Simulation summary

At the B3LYP-D4/C-PCM level, the aqueous cleavage of the Si-O bond of Si(OH)3-OSi(OH)3 (a cluster model of SiO2) by water (no further explicit waters, etchant at 1 mol/L, associative path) (remark: this method missed its lab check) shows a free energy rise between the two structures that determine the ωB97M-V barrier (25 °C) of 138.3 kJ/mol.
At the r2SCAN+rVV10 level, the reaction MoO2Br2 → MoO2Br2(HO)* (in which the surface's Si-O bond parts, with what it took from the surface in brackets) on β-Si$_3$N$_4$(0001) with mixed OH/NH termination (6.0 and 6.0 groups per nm², respectively) (1.50 nm² of surface per supercell) (remark: the slab has a lower form) shows an O–Si separation at the saddle point for the bond that forms of 1.74 Å, a Si–O separation at the saddle point for the bond that breaks of 2.27 Å and a lower bound on the saddle-point imaginary frequency of 177 cm^-1.
At the HSE06 on r2SCAN+rVV10 geometries level, Hf$_{0.5}$Zr$_{0.5}$O$_2$:Gd,Sc (P21/c monoclinic), Gd on 3.12% and Sc on 3.12% of cation sites, compensating vacancies on 1.56% of O sites (zero external stress, random alloy modelled by one Hf$_{15}$Zr$_{15}$GdScO$_{63}$ SQS) (remark: not checked against measurements; 4f levels left out) shows a calculated band gap (counting any defect levels) of 5.2 eV.
At the a mean-field microkinetic model on optB88-vdW//rev-vdW-DF2 (worse than guessing on published processes) level, Ir grown on Ir(111) by thermal ALD with alternating CpIr(CO)2 and O$_3$ pulses (doses: 10 Pa for 2 s then 100 Pa for 10 s, with 5 s purges) (remark: this model missed its lab check; the precursor already loosens a ligand as it lands; the model has no sink for the precursor's carbon, so any that stays limits growth; saturation is unsure, as dense layers rebuild the surface) shows a lower bound of the atomic layer deposition temperature window, scanned over 50–400 °C of 275 °C.
According to ωB97M-V/SMD//B3LYP-D4, the transition state in the aqueous cleavage of the Si-Si bond of Si(SiH3)2(OH)-SiH3 (a cluster model of silicon) by water (1 further explicit water, in pure water, direct path with no adduct; at this point: Si-O forms, Si-Si breaks and H transfer) has a WBI of the Si–Si bond to the leaving group of 0.20, a net atomic charge of the silicon centre from intrinsic atomic orbitals of 0.98 e, a partial charge on the leaving silicon from intrinsic atomic orbital analysis of -0.20 e and a Wiberg bond index of the forming Si–O bond of 0.56.
According to RPBE, Ni$_{Ti}$ in NTi (remark: not checked against measurements) has a lowest principal value of the force dipole tensor (positive when it dilates the crystal) of 1.0 eV, a second-largest principal component of the elastic dipole tensor (positive if the defect expands the lattice) of 1.0 eV and a maximum eigenvalue of the elastic dipole tensor P$_{ij}$ (positive = expansive) of 4.0 eV.
According to ωB97M-V//ωB97X-D3(BJ), the gas-phase dissociation GaMe2(NMe2)⁺ → GaMe2 + NMe2⁺ (remark: not checked against measurements; a ground state's spin is unsure; the ion is taken intact, though it has a lower isomer) has a 0 K dissociation energy of 4.80 eV.
At the r2SCAN level, ZrB2 (space group P6/mmm) (AlB2-type structure, in shear on (10-10) along [0001], other stresses relaxed) shows a relative volume change at 21% shear strain of 4.4 %, a relative volume change at 24.5% shear strain of 6.0 %, a relative volume change at 26.2% shear strain of 7.2 % and a relative volume change at 27.1% shear strain of 7.9 %.
According to ωB97X-D3(BJ), the gas-phase abstraction Ga(C2H5)3 + H → Ga(C2H4)(C2H5)2 + H2 has a Δ‡S at 298 K and 1 bar (doublet PES, referenced to separated reactants) of -102.1 J/(mol K) and a zero-point energy of the doublet transition state relative to the separated reactants of -1.1 kJ/mol.
At the ωB97M-V//ωB97X-D3(BJ) level, gaseous 1,4-C6H4F2 (name: 1,4-difluorobenzene) shows an energy change of the cation on relaxation from the neutral geometry of -0.30 eV.
According to r2SCAN+rVV10, H2O adsorbed on a full inhibitor layer of butanethiol (bound by BuSH + OH* → C4H9S* + H2O; 3.3 per nm²) on amorphous HfO2 with 6.7 OH per nm² (1.19 nm² cell) (remark: this method missed its lab check on layers' densities and losses; one patch of a glass that a learned potential made) has an E$_{ads}$ of the molecule (negative = bound) of -0.71 eV.
According to LAK on r2SCAN geometries, a Zn atom (bonded to 3 O; 3.81 Å from the defect) at an O vacancy holding one H (charge -1; as H on metal; the missing O was bonded to 1 In and 2 Zn; nearest metals Zn at 1.8 Å, Zn at 2.0 Å, In at 2.2 Å, In at 3.2 Å and Zn at 3.3 Å) in amorphous oxide of In and Zn in the atomic ratio 1:2 (remark: such values missed their lab check; a learned potential made the glass; it may ionize in a larger cell; metals trap two of the electrons, and in HSE06 such forms are almost never as stable as charge +1) has a C_Q (e²qQ/h) of ⁶⁷Zn of 51.3 MHz.
According to rev-vdW-DF2//r2SCAN+rVV10, the reaction PH2(tBu) → C4H10P* + H* (by P-H scission, with the H going to the surface's N or O, opening one of the surface's Si-N bonds; PH2(tBu) = (tert-butyl)phosphine) on amorphous Si2N2O with 1.7 NH2, 3.4 OH and 3.4 NH per nm² (1.18 nm² cell) (remark: not checked against measurements; its edge-sharing tetrahedra may be unusually reactive; one patch of a glass that a learned potential made; the slab has a lower form) has an annealed-surface reaction energy, separated reactants to adsorbed products of -0.34 eV.
At the DD-PBE0 on HSE06 geometries level, Sc on In's site in bixbyite In2O3 (space group Ia-3) (charge +1, spin 1/2, on the In site with 6 O at a mean 2.19 Å, about C1 symmetry, nucleus: O with 3 In at 2.10 to 2.28 Å and 1 Sc at 2.17 Å, 2.67 Å from the atom with the most spin) shows an isotropic hyperfine interaction with the oxygen-17 nucleus of -9.52 MHz, an anisotropic ¹⁷O hyperfine coupling constant b (A∥ = a + 2b) of -20.7 MHz, an electric quadrupole interaction constant eQV_zz/h of O-17 of -3.85 MHz and an atomic spin population (Voronoi partitioning) of 0.120 electrons.
At the transition-state theory with Eckart tunneling on PW6B95-D3(BJ)//ωB97X-D3(BJ) level, the gas-phase formation of Ta(SiH$_3$)(CH$_3$)$_2$Cl$_2$ and CH$_4$ from Ta(CH$_3$)$_3$Cl$_2$ and SiH$_4$ by silylation (remark: not checked against measurements) shows a log10 k at 100 °C (high-pressure limit, k in cm³ molecule⁻¹ s⁻¹) of -29.9, a log10 k at 200 °C (high-pressure limit, k in cm³ molecule⁻¹ s⁻¹) of -26.4, a log10 k at 300 °C (high-pressure limit, k in cm³ molecule⁻¹ s⁻¹) of -24.1 and a log10 k at 400 °C (high-pressure limit, k in cm³ molecule⁻¹ s⁻¹) of -22.4.
According to ωB97M-V/SMD//B3LYP-D4 with 12 explicit outer waters, [MoO(H$_2$O)$_5$]²⁺(aq) ⇌ [Mo(OH)$_3$(H$_2$O)$_3$]⁺(aq) + H⁺(aq) (remark: this method missed its lab check; the method's mean absolute error on like measurements is 1.6 log units; a structure keeps a stray imaginary mode) has a pK_a at 25 °C of 3.1 and a standard reaction free energy ΔG° at 25 °C of 17.9 kJ/mol.
At the PBEsol on HSE06 geometries level, C$_{Al}$ in AlN (charge -2, spin 1/2, about Cs symmetry, nucleus: Al with 4 N at 1.89 to 1.98 Å and 1 C at 2.13 Å, 2.13 Å from the atom with the most spin, mean of 2 alike) (remark: this charge is never the stable one) shows a ²⁷Al C$_Q$ of -2.48 MHz and an atomic spin population (Voronoi partitioning) of 0.015 electrons.
According to r2SCAN on HSE06 geometries, Tc$_{Si}$ in Si (charge state 0, S = 1/2, approximately D$_{2d}$ symmetry) has a summed spin population Σρ(Si) of 0.10 electrons and a summed spin population Σρ(Tc) of 0.90 electrons.
According to rev-vdW-DF2//r2SCAN+rVV10, BH3 adsorbed on bare anatase TiO2(101) (coverage 0.86 per nm², intact) (remark: not checked against measurements; counts from the monomer, though the vapour can be largely dimers) has an adsorption energy E$_{ads}$ (negative = exothermic) of -1.46 eV.
According to r2SCAN, an In atom (neighbours O at 2.03, 2.09, 2.20, 2.24 and 2.34 Å; nearest metal Zn at 2.88 Å; 2.65 Å from the defect) at interstitial H (charge +1; as a hydroxyl; nearest metals Zn at 2.5 Å, Zn at 2.6 Å, In at 2.7 Å, Zn at 2.9 Å and Zn at 3.0 Å) in InGaZnO$_4$ (amorphous, quench rate = 3 K/ps) (remark: not checked against measurements; a learned potential made the glass; without the cell's charged background, about 0.2 eV higher per unit of positive charge; with the core hole its sign may differ) has an initial-state In 1s core-level binding energy shift relative to the In average in the defect-free film of 0.68 eV and a defect-induced initial-state shift in the In 1s binding energy of the same atom of 0.25 eV.
According to HSE06, B$_2$Ir$_5$Mg$_2$Zn (space group P4/mbm, #127) (r2SCAN lattice parameters and atomic positions) has a ρλ along the a axis at constant λ of 20.6 ×10⁻¹⁶ Ω m², a ρλ along the c axis at constant λ of 7.16 ×10⁻¹⁶ Ω m² and a product of bulk resistivity and electron mean free path ρ$_{0λ}$ (constant λ, conductivity averaged over directions) of 12.7 ×10⁻¹⁶ Ω m².
According to r2SCAN-D4//PBE0-D3(BJ), the gas-phase reaction LaEt3 → LaHEt2 + C2H4 (remark: not checked against measurements) has a reaction enthalpy at 298 K of 129.4 kJ/mol.
According to HSE06 on r2SCAN+rVV10 geometries, Ga,Ta co-doped antipolar orthorhombic Pbca Hf$_{0.5}$Zr$_{0.5}$O$_2$ with 6.25% Ga and 6.25% Ta on the cation sites (zero external stress, random alloy modelled by one Hf$_{14}$Zr$_{14}$Ga$_2$Ta$_2$O$_{64}$ SQS) (remark: not checked against measurements) has a ΔE relative to the polar Pca2_1 phase of 9.4 meV per formula unit.
According to r2SCAN ΔSCF on r2SCAN+rVV10 geometries, a C atom (bonded to H and 2 C, and to Rh of the surface; C-C 1.47 to 1.50 Å, C-surface Rh 2.09 Å) of intact adsorbed Ru(EtCp)2 on pristine Rh(111) (coverage = 1.01/nm2) (remark: not checked against measurements; partly dissociated, with a bond stretched by over 18%) has a ΔE$_B$(C 1s) after adding the work function Φ of the adsorbate-free surface, relative to C bound to H, 2 C and Ru in gaseous (EtCp)2Ru (1.43, 1.43 and 2.18 Å from its non-H neighbors) of -1.03 eV, an initial-state part of the C 1s shift (relative to C bonded to H, 2 C and Ru in gaseous Ru(EtCp)2, 1.43, 1.43 and 2.18 Å from its heavy neighbours, after adding the adsorbate-free surface's work function) of 1.44 eV and a final-state (screening) part of the C 1s shift (relative to C bonded to H, 2 C and Ru in gaseous Ru(EtCp)2, 1.43, 1.43 and 2.18 Å from its heavy neighbours, after adding the adsorbate-free surface's work function) of -2.47 eV.
At the HSE06 on r2SCAN+rVV10 geometries level, Gd/Ta co-substituted Pca2₁ Hf$_{0.5}$Zr$_{0.5}$O$_2$ (Gd on 12.5% of cation sites, Ta on 12.5% of cation sites) (zero pressure, single Hf$_{12}$Zr$_{12}$Gd$_4$Ta$_4$O$_{64}$ SQS realization, uniform (no nucleation or domain walls) switching via Pbcm with through-plane O displacement past the cations) (remark: 4f levels left out) shows a calculated band gap (at the transition state) of 5.0 eV.
At the RPBE on r2SCAN+rVV10 geometries level, Ir single atom + V_Se(top) in free-standing 1T-PtSe$_2$ monolayer (remark: not checked against measurements; may not be converged; from below, a trap on the path costs more to leave; assumes that the spin changes freely) shows a ΔE‡ for downward passage through the sheet, relative to the landing site on the upper face of 2.56 eV and a ΔE‡ for upward passage through the sheet, relative to the landing site on the lower face of 0.47 eV.
According to r2SCAN, a Ga atom (bonded to 4 O; 2.60 Å from the defect) at interstitial H (charge -1; as H on metal; nearest metals Ga at 1.6 Å, Ga at 2.2 Å, Ga at 2.5 Å, Ga at 2.6 Å and Ga at 3.2 Å) in amorphous Ga2O3 (remark: not checked against measurements; a learned potential made the glass; usually not the lowest form at this charge; includes a lasting rearrangement of the glass; without the cell's charged background, about 0.2 eV higher per unit of positive charge; with the core hole its sign may differ) has an initial-state Ga 1s core-level binding energy shift relative to the Ga average in the defect-free film of 0.01 eV and a defect-induced initial-state shift in the Ga 1s binding energy of the same atom of -0.17 eV.
According to r2SCAN, Re segregated at the Σ5 (210)[001] symmetric tilt grain boundary in bcc Mo (one solute per 0.89 nm² of GB, occupying the Mo site that is most compressed) (remark: this method missed its lab check) has a ΔE$_{seg}$ (bulk Mo substitutional reference, negative = exothermic segregation) of -0.27 eV.
According to ωB97X-D3(BJ), gaseous TiF2Cl (name: chlorodifluorotitanium) has a central atom–ligand distance d(Ti–F) of 1.770 Å, a Ti–Cl distance of 2.211 Å, a narrowest Cl–Ti–F angle of 119 degrees, a θ$_{max}$(Cl–Ti–F) of 120 degrees and a fluorine–titanium–fluorine angle of 121 degrees.
At the harmonic transition-state theory on r2SCAN+rVV10//rev-vdW-DF2 level, the reaction N2H4* → 2 NH2* on Ru(0001) precovered with 1.3 PhEt per nm² (1.59 nm² cell, PhEt: ethylbenzene) (remark: the same calculation in rev-vdW-DF2 missed its lab check on clean surfaces' barriers) shows a base-10 logarithm of the forward reaction rate constant in s⁻¹ at 200 °C of 9.7, a base-10 logarithm of the forward reaction rate constant in s⁻¹ at 300 °C of 10.3, a base-10 logarithm of the forward reaction rate constant in s⁻¹ at 400 °C of 10.8 and a base-10 logarithm of the per-site reverse rate constant in s⁻¹ at 300 °C and unit coverages of -6.3.
At the LDA level, CaZrO$_3$ crystallized in a perovskite lattice (P21/m phase, (001) film, biaxial strain of -2%, a ≤ b in pseudocubic notation) (remark: the same calculation in r2SCAN+rVV10 missed its lab check; r2SCAN+rVV10 missed a lab check of how strain shifts anatase's soft mode) shows a soft phonon frequency for polarization along a of 215 cm^-1, a polar soft-mode frequency ω$_{SM}$ along b of 81 cm^-1, a soft phonon frequency for polarization along c of 120 cm^-1, an a-axis soft-mode contribution normalized to the a-axis ionic dielectric constant of 0.22, a fractional soft-mode contribution to ε$_{ion}$ along b of 0.49 and a ratio of the soft-mode dielectric strength to the ionic permittivity along c of 0.26.
According to transition-state theory on r2SCAN+rVV10, the reaction AcOH → OAc* + H* (by O-H scission; AcOH = acetic acid) on bare W(110) surface (A = 1.13 nm², P = 10 Pa) (remark: this method missed its lab check on sticking probabilities; the adsorbed molecule has a nearly broken bond; with estimated vibrations) has a common logarithm of the net per-site reaction rate in s⁻¹ at 150 °C, competition from other reactions ignored of 4.3, a common logarithm of the net per-site reaction rate in s⁻¹ at 250 °C, competition from other reactions ignored of 4.5, a common logarithm of the net per-site reaction rate in s⁻¹ at 350 °C, competition from other reactions ignored of 4.4 and a common logarithm of the net per-site reaction rate in s⁻¹ at 450 °C, competition from other reactions ignored of 4.4.